According to HSE, the mercury manganese telluride HgMnTe [P4/nmm] has a magnetic moment per atom of 0.00 μB/atom.